With hybrid DFT (HSE06), we obtain for orthorhombic O3Ti2 (space group #71) a density of states within about 0.2 eV of the Fermi level of 0.312 states/eV per atom.
Calculations on orthorhombic FO2Pd (space group #20) with DFT-PBEsol yield a density of states within about 0.2 eV of the Fermi level of 0.484 states/eV per atom.
With BEEF-vdW, we obtain for tetragonal BaGe2LaRu2 (space group #99) a density of states within about 0.2 eV of the Fermi level of 0.722 states/eV per atom.
Calculations on monoclinic CuNiO2 (space group #12) (+1% biaxial (001) strain at constant perpendicular cell length) with DFT-PBEsol yield a density of states within about 0.2 eV of the Fermi level of 0.308 states/eV per atom, a mean Fermi velocity of 2.431 10⁵ m/s, a spin polarisation near the Fermi level of 83.46 %, a largest spin moment on one atom of 1.115 μB, an energy relative to the unstrained cell of 2.310 meV/atom and a mean in-plane stress, positive in tension of 3.886 GPa.
With BLYP, we obtain for orthorhombic CoFe2Pd (space group #65) a density of states within about 0.2 eV of the Fermi level of 0.973 states/eV per atom, a mean Fermi velocity of 2.871 10⁵ m/s, a spin polarisation near the Fermi level of -72.01 % and a largest spin moment on one atom of 2.771 μB.
Calculations on tetragonal Cu3S4Sb (space group #121) (with the lattice vectors of Cu3SbSe4) with DFT (r2SCAN) yield a density of states within about 0.2 eV of the Fermi level of 0.329 states/eV per atom.
Calculations on hexagonal AlCaCu2 (space group #194) with hybrid DFT (HSE06) yield a density of states within about 0.2 eV of the Fermi level of 0.376 states/eV per atom.
Calculations on monoclinic AgAsCl6Na (space group #5) with optB88-vdW (remark: doubtful: the average over energy may be far from the value at the Fermi level itself, and can even change the other way) yield a density of states within about 0.2 eV of the Fermi level of 0.554 states/eV per atom.
Calculations on tetragonal CaPZr (space group #129) with DFT-PBEsol yield a density of states within about 0.2 eV of the Fermi level of 0.354 states/eV per atom, a shear modulus (Hill average) of 46.02 GPa, a Young's modulus (Hill average) of 115.3 GPa, an elastic constant C11 of 134.2 GPa, an elastic constant C12 of 77.19 GPa and an elastic constant C13 of 37.02 GPa.
With DFT (LDA), we obtain for tetragonal CuPt2Zn5 (space group #139) a density of states within about 0.2 eV of the Fermi level of 0.309 states/eV per atom.
With hybrid DFT (HSE06), we obtain for tetragonal Fe3MoSi2 (space group #123) (+1.6% strain along [001], no Poisson relaxation) a density of states within about 0.2 eV of the Fermi level of 0.271 states/eV per atom, an energy relative to the unstrained cell of 4.531 meV/atom and a uniaxial stress, positive in tension of 8.147 GPa.
Calculations on rhombohedral ordered In1.5Al0.5Se3 (space group #146) (-0.75% isotropic strain within the (0001) plane) with DFT (LDA) yield a density of states within about 0.2 eV of the Fermi level of 0.119 states/eV per atom.